## amorphous Ga-Zn oxide (Ga:Zn = 2:1), Ga atom (with a share of the trapped electrons; neighbours O at 1.91, 1.93 and 1.96 Å; nearest metal Zn at 2.37 Å; 2.37 Å from the defect) at an O vacancy holding one H (charge -1; as H on metal; the missing O was bonded to 2 Ga and 1 Zn; nearest metals Zn at 1.8 Å, Ga at 1.8 Å, Ga at 2.4 Å, Ga at 3.0 Å and Ga at 3.2 Å)
r2SCAN ΔSCF results
remark: not checked against measurements; a learned potential made the glass; it may ionize in a larger cell; metals trap two of the electrons; without the cell's charged background, about 0.2 eV higher per unit of positive charge
core-level Ga 2p binding-energy shift (relative to its element's mean in the defect-free film): -1.08 eV

## low-density a-InGaZnO4 (ρ = 4.75 g/cm³), Ga atom (neighbours O at 1.84, 1.87 and 1.88 Å; H at 1.61 Å; nearest metal Zn at 3.18 Å; 1.61 Å from the defect) at an O vacancy holding two H (charge 0; as two H on metals; the missing O was bonded to 2 In, 1 Ga and 1 Zn; nearest metals In at 2.0 Å, Ga at 2.3 Å, Zn at 2.6 Å, In at 2.6 Å and Zn at 3.5 Å)
HSE06 ΔSCF on r2SCAN geometries results
remark: not checked against measurements; a learned potential made the glass; includes a lasting rearrangement of the glass
core-level Ga 2p binding-energy shift (relative to its element's mean in the defect-free film): 0.20 eV

## wurtzite AlN (P63mc), Ga on Al's site next to Mg on Al's site, charge -1, atom: Ga with 4 N at 1.91 to 1.96 Å, part of the defect
PBEsol ΔSCF on r2SCAN geometries results
remark: such values missed their lab check, which had only other elements
core-level Ga 2p binding-energy shift (relative to Ga on Al's site at charge 0): -0.57 eV

## amorphous Ga-Zn oxide (Ga:Zn = 5:1), Ga atom (neighbours O at 1.85, 1.86 and 1.88 Å; H at 1.55 Å; nearest metal Ga at 2.75 Å; 1.55 Å from the defect) at interstitial H (charge -1; as H on metal; nearest metals Ga at 1.5 Å, Ga at 2.5 Å, Ga at 2.8 Å, Ga at 2.9 Å and Ga at 2.9 Å)
LAK ΔSCF on r2SCAN geometries results
remark: not checked against measurements; a learned potential made the glass; usually not the lowest form at this charge; includes a lasting rearrangement of the glass; without the cell's charged background, about 0.2 eV higher per unit of positive charge
core-level Ga 2p binding-energy shift (relative to its element's mean in the defect-free film): -0.35 eV

## amorphous Ga-Zn-O with Ga:Zn = 1:1, Ga atom (with a share of the trapped electrons; neighbours O at 1.87, 1.93 and 1.98 Å; nearest metal Ga at 2.47 Å; 1.66 Å from the defect) at an O vacancy holding one H (charge -1; as H on metal; the missing O was bonded to 2 Ga and 2 Zn; nearest metals Ga at 1.1 Å, Ga at 1.7 Å, Zn at 2.3 Å, Zn at 2.4 Å and Zn at 3.5 Å)
r2SCAN ΔSCF results
remark: not checked against measurements; a learned potential made the glass; metals trap two of the electrons; without the cell's charged background, about 0.2 eV higher per unit of positive charge
core-level Ga 2p binding-energy shift (relative to its element's mean in the defect-free film): -0.34 eV

## amorphous HfO2 on amorphous InGaZnO4, Ga atom (bonded to 3 O at 1.83 to 1.94 Å and 1 In at 2.64 Å; 2.3 Å from the defect's centre; 6.8 Å into the amorphous InGaZnO4 from the other interface) at an O vacancy with added 2 H (charge +2; 5.1 Å into the amorphous InGaZnO4 from the interface) in a stack
PBEsol ΔSCF on HSE06 geometries results
remark: atoms' shifts narrowly missed their lab check; one small model of the interface; includes a wider rearrangement of the stack; the passivant doesn't stay bonded at the defect
core-level Ga 2p binding-energy shift (relative to the same atom without the defect): 0.27 eV
initial-state part of the Ga 2p shift (relative to the same atom without the defect): 0.87 eV
final-state (screening) part of the Ga 2p shift (relative to the same atom without the defect): -0.60 eV

## amorphous mixed oxide of indium, gallium and zinc in the atomic proportions 1:3:2, Ga atom (neighbours O at 1.83, 1.83 and 1.94 Å; H at 1.55 Å; nearest metal Zn at 2.78 Å; 1.55 Å from the defect) at interstitial H (charge -1; as H on metal; nearest metals Ga at 1.6 Å, Zn at 2.3 Å, Zn at 2.4 Å, Ga at 2.7 Å and Zn at 3.1 Å)
HSE06 ΔSCF on r2SCAN geometries results
remark: not checked against measurements; a learned potential made the glass; usually not the lowest form at this charge; without the cell's charged background, about 0.2 eV higher per unit of positive charge
core-level Ga 2p binding-energy shift (relative to its element's mean in the defect-free film): -0.14 eV

## beta-gallium oxide, H_i–Sn_Ga, charge 0, on the Ga site with 6 O at 1.94 to 2.07 Å, atom: Ga with 1 H at 1.70 Å and 4 O at 1.88 to 1.90 Å, 1.7 Å from the defect
HSE06 ΔSCF on r2SCAN geometries results
remark: such values missed their lab check, which had only other elements
core-level Ga 2p binding-energy shift (relative to the same site in the perfect crystal): -0.53 eV
core-level Ga 2p binding-energy shift (relative to the mean over Ga's sites in the perfect crystal): -0.49 eV

## amorphous mixed oxide of indium, gallium and zinc in the atomic proportions 2:3:1, Ga atom (neighbours O at 1.84, 1.85 and 1.86 Å; H at 1.56 Å; nearest metal Ga at 3.13 Å; 1.56 Å from the defect) at an O vacancy holding two H (charge 0; as two H on metals; the missing O was bonded to 1 In and 2 Ga; nearest metals Ga at 2.0 Å, In at 2.1 Å, Ga at 2.5 Å, In at 3.0 Å and Ga at 3.4 Å)
r2SCAN ΔSCF results
remark: not checked against measurements; a learned potential made the glass
core-level Ga 2p binding-energy shift (relative to its element's mean in the defect-free film): -0.37 eV

## amorphous In-Ga oxide (In:Ga = 1:5), Ga atom (neighbours O at 1.83, 1.83, 1.86 and 1.95 Å; nearest metal Ga at 2.75 Å; 3.12 Å from the defect) at an O vacancy (charge +2; the missing O was bonded to 3 Ga; nearest metals Ga at 2.2 Å, Ga at 2.6 Å, Ga at 2.9 Å, Ga at 3.1 Å and Ga at 3.1 Å)
HSE06 ΔSCF on r2SCAN geometries results
remark: not checked against measurements; a learned potential made the glass; without the cell's charged background, about 0.2 eV higher per unit of positive charge
core-level Ga 2p binding-energy shift (relative to its element's mean in the defect-free film): 1.15 eV

## Al0.25Ga0.75N grown pseudomorphically on GaN(0001), Ga atom (bonded to 3 N at 1.94 Å; 2.0 Å from the defect's centre; 1.0 Å into the Al0.25Ga0.75N from the interface at the N face (000-1) of GaN) at an N vacancy (charge +1; 1.6 Å into the Al0.25Ga0.75N from the interface at the N face (000-1) of GaN) in a stack
PBEsol ΔSCF on HSE06 geometries results
remark: atoms' shifts narrowly missed their lab check; one small model of the interface; the alloy is an ordered stand-in
core-level Ga 2p binding-energy shift (relative to the same atom without the defect): 0.47 eV
initial-state part of the Ga 2p shift (relative to the same atom without the defect): 0.87 eV
final-state (screening) part of the Ga 2p shift (relative to the same atom without the defect): -0.40 eV

## monoclinic zirconia (P21/c), Ga_Zr–Ga_Zr, charge 0, atom: Ga with 6 O at 1.88 to 2.40 Å, part of the defect
r2SCAN ΔSCF results
remark: such values missed their lab check, which had only other elements
core-level Ga 2p binding-energy shift (relative to Ga on Zr's site at charge -1): -0.01 eV
initial-state part of the Ga 2p shift (relative to Ga on Zr's site at charge -1): -0.02 eV
final-state (screening) part of the Ga 2p shift (relative to Ga on Zr's site at charge -1): 0.01 eV

## amorphous mixed oxide of indium, gallium and zinc in the atomic proportions 1:4:1, Ga atom (with a share of the trapped electrons; neighbours O at 1.88, 1.90, 2.05 and 2.14 Å; nearest metal Ga at 2.44 Å; 3.93 Å from the defect) at an O vacancy holding one H (charge -1; as H on metal; the missing O was bonded to 1 In, 2 Ga and 1 Zn; nearest metals Ga at 1.7 Å, Zn at 2.1 Å, In at 2.3 Å, Ga at 2.6 Å and Ga at 3.4 Å)
r2SCAN ΔSCF results
remark: not checked against measurements; a learned potential made the glass; metals trap two of the electrons, and in HSE06 such forms are almost never as stable as charge +1; includes a lasting rearrangement of the glass; without the cell's charged background, about 0.2 eV higher per unit of positive charge
core-level Ga 2p binding-energy shift (relative to its element's mean in the defect-free film): -0.43 eV

## Al2O3 film on the GaN(0001) substrate, Ga atom (bonded to 3 N at 1.95 to 1.97 Å and 1 O at 1.96 Å; 5.3 Å from the defect's centre; 0.8 Å into the GaN from the interface at the Ga face (0001) of GaN) at a Ga vacancy (charge 0; spin moment 3 μB; 6.1 Å into the GaN from the interface at the Ga face (0001) of GaN) in a stack
r2SCAN ΔSCF on HSE06 geometries results
remark: atoms' shifts narrowly missed their lab check; one small model of the interface; the glass has partly ordered; the mean of any spin-split line
core-level Ga 2p binding-energy shift (relative to the same atom without the defect): -0.07 eV

## CuAu-I ordered GaInAs2 (P-4m2), point defect Ir_Ga, In and Ga in alternate (001) planes (the real alloy is mostly random), charge +2, atom: Ga with 4 As at 2.46 to 2.56 Å, 4.2 Å from the defect
PBEsol ΔSCF on r2SCAN geometries results
remark: such values missed their lab check, which had only other elements; one k-point can split like atoms by about 0.3 eV; less sure, as charge may have moved towards the hole
core-level Ga 2p binding-energy shift (relative to the perfect crystal): 0.26 eV

## amorphous Ga-Zn-O with Ga:Zn = 1:5, Ga atom (neighbours O at 1.80, 1.85, 1.88 and 1.90 Å; nearest metal Zn at 3.07 Å; 2.41 Å from the defect) at interstitial H (charge +1; as a hydroxyl; nearest metals Ga at 2.4 Å, Zn at 2.4 Å, Zn at 2.5 Å, Ga at 2.6 Å and Zn at 2.7 Å)
LAK ΔSCF on r2SCAN geometries results
remark: not checked against measurements; a learned potential made the glass; without the cell's charged background, about 0.2 eV higher per unit of positive charge
core-level Ga 2p binding-energy shift (relative to its element's mean in the defect-free film): 0.36 eV